First-principles data

reaction of an adsorbed hydrogen atom with IrH* to yield H2* and an adsorbed iridium atom on the Si-terminated IrSi(011) facet (unit cell with b < a < c)
functional: r2SCAN+rVV10//rev-vdW-DF2
remark: this method puts whole depositions too far uphill
reaction energy (each species adsorbed separately): 1.23 eV

monoclinic HfO2(010) between TiN(001) electrodes with 3.7 more O per nm², Ti atom (bonded to 6 N at 1.87 to 2.42 Å and 1 O at 2.10 Å; bonded to the added N; 0.3 Å outside the electrode's outer plane) at interstitial N (1.7 Å into the monoclinic HfO2(010) from the electrode's outer plane) in a stack
functional: r2SCAN ΔSCF
remark: atoms' shifts narrowly missed their lab check; one small model of the interface; includes a wider rearrangement of the stack
core-level Ti 2p3/2 binding energy (from the Fermi level, calibrated to one measured line): 455.86 eV
core-level Ti 2p binding-energy shift (relative to the mean line inside the electrode without the defect): 0.89 eV

bare (110) face of tungsten, reaction [C4H10N]* + HfCp(NMe2)3 → NMe2* + [C4H10N]Hf(C5H5)(NMe2)2 (HfCp(NMe2)3 = (cyclopentadienyl)tris(dimethylamido)hafnium) at a full inhibitor layer of butylamine (bound by BuNH2 → C4H10N* + ½ H2; 6.1 per nm²), less one molecule per cell,, 1.48 nm² cell
functional: optB88-vdW//r2SCAN+rVV10
remark: not checked against measurements; from a constrained structure, not a true saddle
transition-state energy (relative to the separated reactants): 7.46 eV
activation barrier (from the adsorbed state): 8.42 eV

a-Al2O3 with a surface OH coverage of 7.2 per nm², MoF6 adsorbed on a full inhibitor layer of acetic acid (bound by AcOH + OH* → C2H3O2* + H2O; 5.4 per nm²), 1.11 nm² cell
functional: HSE06-D3(BJ)//r2SCAN+rVV10
remark: not checked against measurements; one patch of a glass that a learned potential made; the reference layer relaxed to a lower form; the slab has a lower form
molecular adsorption energy (negative if bound): -0.38 eV

the reaction CH3CH2C* → CH3CHC* + H* on Al-terminated Al3Ti(110)
functional: RPBE//rev-vdW-DF2
activation barrier from the adsorbed reactant: 0.81 eV

interfacial H in the Rh(111)/Ta-TaN(0001) coincidence interface (Ta-terminated TaN, WC structure type), one solute atom per 1.00 nm², matched at 16:13 surface cells, rotated by 13.9°, TaN strained by 1.5% and 1.5%
functional: PBEsol
remark: the same calculation in r2SCAN missed its lab check; an idealized interface, with no sites tried inside the TaN; the conductor would break within itself first
Rice-Wang change in the work of separation per solute atom (negative if embrittling) (solute on the Rh fracture surface): -0.48 eV

gaseous AlCl, name: aluminium monochloride
functional: binary-encounter-Bethe (BEB) theory on Hartree-Fock orbitals with an ωB97M-V threshold
remark: not checked against measurements
total electron-impact ionization cross section at 70 eV: 6.65 Å²
total electron-impact ionization cross section at 100 eV: 6.10 Å²
total electron-impact ionization cross section at 200 eV: 4.46 Å²
total electron-impact ionization cross section at 500 eV: 2.45 Å²
total electron-impact ionization cross section at 1000 eV: 1.45 Å²

polar orthorhombic (Pca21) HfO2 with uncompensated vacancies on 1.56% of the O sites, (111) film at +2% biaxial strain, Hf32O63 cell
functional: HSE06 on r2SCAN+rVV10 geometries
remark: not checked against measurements
computed band gap (counting any defect levels): 2.64 eV

gaseous PMe2⁺, cation of: dimethylphosphorus
functional: ωB97M-V//ωB97X-D3(BJ)
ground-state spin multiplicity: 1

neutral V atom interacting with a neutral Zn atom in vacuum, lowest electronic state found, classical scattering by the repulsive part of the potential, Zn striking V at rest, by laboratory energy
functional: scalar-relativistic r2SCAN
remark: not checked against measurements
nuclear stopping cross section (at 228 eV): 387 eV Å²
nuclear stopping cross section (at 685 eV): 691 eV Å²
nuclear stopping cross section (at 2283 eV): 1200 eV Å²
nuclear stopping cross section (at 6850 eV): 1870 eV Å²

InAs, magnesium substituting for indium, charge -1, no free-carrier scattering
functional: PBEsol (partly with r2SCAN force constants) + T-matrix and Boltzmann transport
remark: the same calculation in r2SCAN missed its lab check on dopants that give free carriers; the defect's scattering is probably a little low; the change in the bonds probably reaches beyond the atoms calculated; the host's gap nearly or wholly closes in this functional
threshold defect concentration (lowering the lattice thermal conductivity at 300 K by 10%): 2.1e+19 cm⁻³
threshold defect concentration (lowering the lattice thermal conductivity at 300 K by 50%): 3.6e+20 cm⁻³

TiO2 (structure type: anatase), (001) film strained 50% of the way to the lattice of SrVO3, space group I41/amd, the ideal anatase cell's axes a ≤ b
functional: PBEsol on r2SCAN+rVV10 geometries
remark: this method missed its lab check
optical permittivity along a: 6.89
optical permittivity along b: 6.89
optical permittivity along c: 6.33

gas-phase reaction Cu(hfac)(CNMe) → Cu(hfac) + CNMe, CNMe: methyl isocyanide, hfac: hexafluoroacetylacetonato
functional: r2SCAN-D4//PBE0-D3(BJ)
remark: this method missed its lab check
bond dissociation enthalpy at 298 K: 228.1 kJ/mol

low-density amorphous SiO2 network, one CH4 molecule, at one cell's lowest site, centred 3.45 Å from the nearest atom of the undisturbed glass, closest contact H to O 2.93 Å
functional: r2SCAN+rVV10
remark: not checked against measurements; the glass is a bond-switching model
solution energy (from the free gas, negative if bound): -0.34 eV
zero-point correction to the solution energy: 0.03 eV

H/Si(100)-(2×1) (1 ML, one H per dimer atom), C atom (in C4F5; bonded to 2 F and C; 2.6 Å above the adsorbate-free surface's top heavy atom) of reacted hexafluorobutadiene (split into C4F5 (on Si) and F (on Si)), coverage 0.85 per nm²
functional: PBEsol ΔSCF on r2SCAN+rVV10 geometries
remark: not checked against measurements; other products may be lower; less sure, as electrons probably drifted into a level that the hole pulls down
core-level C 1s binding-energy shift (relative to C bonded to 2 F and C in gaseous C4F6): -2.39 eV

amorphous In-Ga-Zn oxide (In:Ga:Zn = 2:1:2), O atom (bonded to 2 Ga and 2 Zn; 3.65 Å from the defect) at interstitial H (charge +1; as a hydroxyl; nearest metals Ga at 2.3 Å, Zn at 2.5 Å, In at 2.5 Å, Ga at 2.6 Å and Zn at 2.9 Å)
functional: LAK on r2SCAN geometries
remark: such values missed their lab check; a learned potential made the glass
quadrupole coupling C_Q of ¹⁷O: 3.80 MHz

cubic rocksalt (B1) AlN with 50% scandium substitution on the cation sublattice, stress-free, one quasi-random Al24Sc24N48 cell
functional: HSE06 on r2SCAN+rVV10 geometries
remark: the same calculation in r2SCAN+rVV10 missed its lab check
energy relative to the wurtzite phase: 10.5 meV per formula unit

a-InGaZnO4 at a low density of 5.24 g/cm³, O atom (of a hydroxyl; neighbours Zn at 2.20 Å (which has 4 O), In at 2.21 Å (5 O), In at 2.26 Å (5 O); H at 0.975 Å; 0.97 Å from the defect) at interstitial H (charge +1; as a hydroxyl; nearest metals Zn at 2.6 Å, In at 2.6 Å, In at 2.7 Å, Zn at 2.9 Å and Zn at 3.1 Å)
functional: r²SCAN
remark: such values missed their lab check; a learned potential made the glass
quadrupole coupling C_Q of ¹⁷O: -5.87 MHz
field-gradient asymmetry η: 0.50

BiAgCa (P63/mmc), r2SCAN structure
functional: PBEsol
remark: without dispersion, so weakly bound layers or chains may lie too far apart; its Fermi surface is small, so slight doping could change this greatly
mean Fermi velocity: 5.09 ×10⁵ m/s

the reaction cyclo[CH(CH2CH3)CH2CH2CH2CH2]* → cyclo[C(CH2CH3)CH2CH2CH2CH2]* + H* on Ru(10-11)
functional: r2SCAN+rVV10//rev-vdW-DF2
remark: the same calculation in rev-vdW-DF2 missed its lab check
activation barrier from the adsorbed reactant: 0.51 eV
energy of the transition state relative to the gas-phase reactant: -0.62 eV

CH3CH2CH2CH2 on the (0001) surface of cobalt
functional: rev-vdW-DF2
remark: this method missed its lab check
formation energy (against CH4(g) and H2(g)): 2.02 eV

monoclinic HfO2 (P21/c), phosphorus substituting for hafnium, charge -1, P relaxed off the site, no free-carrier scattering, 1e20 defects/cm³, 300 K, relaxation-time approximation
functional: HSE06 (partly with r2SCAN force constants) + T-matrix and Boltzmann transport
remark: the same calculation in r2SCAN missed its lab check on dopants that give free carriers; the defect's scattering is probably a little low; the host's anharmonic force constants fit less well than usual
phonon frequency (below which 50% of the heat is carried): 2.1 THz
phonon mean free path (below which 50% of the heat is carried): 40 nm

hydrogen-free silicon oxycarbide glass with 9 atomic percent carbon (simulated as Si42C10O64), reaction Si-O + HCl → Si-Cl + H-O of one molecule with one Si-O bond, at one 1.63 Å bond picked as typical, with the attacked Si bonded to 4 O, and the leaving O to 2 Si at an angle of 134° to the bond
functional: r2SCAN+rVV10
remark: the glass is a bond-switching model; the attacked bond doesn't fully break
zero-point correction to the reaction energy (from the free gas and the empty glass): 0.16 eV

Sc7Cl12 (R-3)
functional: r2SCAN+rVV10//rev-vdW-DF2
remark: has imaginary modes; open d shells are described poorly without a U; only collinear orders in a small cell were searched
net magnetic moment per formula unit: 5 μB
largest atomic moment: 0.78 μB

unsupported 6-cation-layer (100) slab cleaved from ferroelectric o-Hf0.5Zr0.5O2 (Pca21), polar axis c, Hf and Zr in alternate planes, at +3% biaxial strain, bare
functional: one-shot HSE06 on r2SCAN+rVV10 orbitals and geometries
remark: not checked against measurements
energy of the equally strained crystal that it was cut from relative to the bulk monoclinic (P21/c) phase without strain: 153.6 meV per cation

nitrided GeO2 layer on (001)-oriented Ge, Ge atom (bonded to 2 N at 1.87 to 1.88 Å and 2 Ge at 2.46 to 2.57 Å; 0.8 Å into the Ge from the interface) in a stack
functional: HSE06 ΔSCF
remark: atoms' shifts narrowly missed their lab check; one small model of the interface
core-level Ge 2p binding-energy shift (relative to the mean line inside the Ge): 0.76 eV

4-layer WSe2 slab with the stacking sequence AbA BcB CbC AcA, sites lettered from the bottom, anions in capitals
functional: LDA
remark: not checked against measurements
spacing between the facing atomic planes of layers 1 and 2 (from the bottom): 3.082 Å
spacing between the facing atomic planes of layers 2 and 3 (from the bottom): 3.070 Å
spacing between the facing atomic planes of layers 3 and 4 (from the bottom): 3.082 Å

non-crystalline Si3N4 with 4.3 surface NH2 and 4.3 surface NH per square nanometer, bis(ethylbenzene)molybdenum adsorbed on a full inhibitor layer of acetylacetone (enol) (bound by Hacac + NH2* → C5H7O2* + NH3; 3.4 per nm²), 1.16 nm² cell
functional: optB88-vdW//r2SCAN+rVV10
remark: not checked against measurements; one patch of a glass that a learned potential made; the slab has a lower form
molecular adsorption energy (negative if bound): -1.11 eV

interface model of orthorhombic Hf0.5Zr0.5O2(100) on a-SiO2, Zr atom (bonded to 6 O at 2.04 to 2.25 Å; 2.3 Å from the defect's centre; 1.0 Å into the orthorhombic Hf0.5Zr0.5O2 from the interface) at an O vacancy (charge -1; spin moment 1 μB; 0.3 Å into the orthorhombic Hf0.5Zr0.5O2 from the interface) in a stack
functional: r2SCAN ΔSCF on HSE06 geometries
remark: atoms' shifts narrowly missed their lab check; one small model of the interface; the alloy is an ordered stand-in; the mean of any spin-split line; includes a move of the unpaired electrons, which photoemission may not show
core-level Zr 3d binding-energy shift (relative to the same atom without the defect): -1.76 eV

Ge (Fd-3m), Bi_Ge at the ESF on the (111) plane, charge 0, with its carrier, as in a heavily doped crystal
functional: r2SCAN (VASP)
remark: not checked against measurements
segregation energy (on the site nearest the fault plane, negative if bound): -0.022 eV
segregation energy (on the lowest site near the fault, negative if bound): -0.075 eV

dissociation of adsorbed BHCl2 into adsorbed BHCl and Cl on Cu(111)
functional: optB88-vdW//rev-vdW-DF2
remark: the same calculation in rev-vdW-DF2 missed its lab check
activation barrier from the adsorbed reactant: 0.23 eV
energy of the transition state relative to the gas-phase reactant: -0.39 eV

wurtzite GaN doped with 4.17% B on the cation sites, (0001) film at -1% biaxial strain, one quasi-random Ga46B2N48 cell
functional: r²SCAN
remark: not checked against measurements
lattice constant a: 3.126 Å
lattice constant c: 5.168 Å